[transition-state theory on r²SCAN+rVV10] a-HfO2 with an OH site density of 6.7 sites/nm², reaction O-H* + HfCl4 → O-HfCl3* + HCl at a full inhibitor layer of imidazole (bound by imidazole + OH* → C3H3N2* + H2O; 3.3 per nm²), in-plane cell area 1.19 nm², pressure of the gas 10 Pa (remark: not checked against measurements; an unconfirmed saddle; one patch of a glass that a learned potential made; the separated products may be too high; with estimated vibrations): log10 of the net rate per site in s⁻¹, ignoring competing reactions (150 °C) = -0.1, log10 of the net rate per site in s⁻¹, ignoring competing reactions (250 °C) = 2.4, log10 of the net rate per site in s⁻¹, ignoring competing reactions (350 °C) = 3.8